crystal, case, functional, remark, result
HI adsorbed on the mixed nickel/silicon-terminated (111) face of NiSi already covered with 6.0 iodine atoms per square nanometer, 1.16 nm² surface supercell, RPBE//rev-vdW-DF2, the same calculation in rev-vdW-DF2 missed its lab check on clean surfaces; an adsorbed state may be short-lived, adsorption energy (negative if bound) 0.07 eV; change in adsorption energy from the clean surface (positive if weaker) 0.01 eV
"EtSH adsorbed on GaN(0001), with H on three in four of the top Ga atoms", "coverage 0.95 × 10¹⁴ cm⁻², molecular state", r2SCAN+rVV10, not checked against measurements; the slab has an unscreened polarization field, adsorption energy (negative if bound) -1.44 eV
"O3 on a β-Si3N4(10-10) substrate with NH2 and NH areal densities of 4.5 and 4.5 nm⁻², respectively", "coverage 0.76 × 10¹⁴ cm⁻², molecular state", r2SCAN+rVV10, "not checked against measurements; the gap nearly closes, so it's sensitive to the cell and method; at best metastable, as a reacted form is lower in r2SCAN+rVV10", adsorption energy (negative if bound) -0.75 eV
"ZnEt2 adsorbed on hydroxylated rutile SnO2(110), with 4.7 terminal OH and 4.7 bridging OH per nm²", "coverage 0.78 × 10¹⁴ cm⁻², molecular state", RPBE-D3//r2SCAN+rVV10, "not checked against measurements; the gap nearly closes, so it's sensitive to the cell and method; depends on the slab's thickness; at best metastable, as a reacted form is lower in r2SCAN+rVV10", adsorption energy (negative if bound) -0.61 eV
Si3H8 adsorbed on the Si-terminated (10-12) face of NbSi2 after preadsorption of 3.9 N(CH3)2 species per nm², 1.53 nm² surface supercell, optB88-vdW//rev-vdW-DF2, the same calculation in rev-vdW-DF2 missed its lab check on clean surfaces; an adsorbed state may be short-lived; it may split as it lands, adsorption energy (negative if bound) -0.60 eV
"GeCl4/monoclinic ZrO2(-111) adsorption system, bare surface", "coverage 0.75 × 10¹⁴ cm⁻², molecular state", rev-vdW-DF2//r2SCAN+rVV10, "not checked against measurements; at best metastable, as a reacted form is lower in r2SCAN+rVV10", adsorption energy (negative if bound) -1.42 eV
adsorbed MoCl5 on Mo(110) with preadsorbed CO at 5.3 per nm², 1.12 nm² surface supercell, rev-vdW-DF2, this method missed its lab check on clean surfaces; an adsorbed state may be short-lived; it may split as it lands, adsorption energy (negative if bound) -5.70 eV; change in adsorption energy from the clean surface (positive if weaker) 0.63 eV
Si2Cl6 adsorbed on Si-terminated IrSi(011) (axes b < a < c) precovered with 3.8 PF3 per nm², 1.57 nm² surface supercell, optB88-vdW//rev-vdW-DF2, the same calculation in rev-vdW-DF2 missed its lab check on clean surfaces, adsorption energy (negative if bound) -0.76 eV; change in adsorption energy from the clean surface (positive if weaker) -0.04 eV